DFT results

## water-solvated [Ru(CH2N5)2(H2O)4] complex, octahedral, singlet, ligand bound by 2 ring N; ligand, in any protonation state: 5-aminotetrazolate
B3LYP-D4/C-PCM with 12 explicit outer waters results
average Ru–N(ring) bond length: 2.026 Å
mean bond length ⟨Ru–O_w⟩: 2.168 Å
number of H-bonds donated to outer-shell waters: 5
number of H-bonds accepted from outer-shell waters: 7